First-principles data

vdW-DF3-opt2 gives TiMoSi$_3$C$_5$ (#156) (+1% equibiaxial strain in (0001)) a V/N of 11.6 Å³ per atom. N12 gives Zn2TiPbO6 (R3) a V/N of 11.1 Å³ per atom.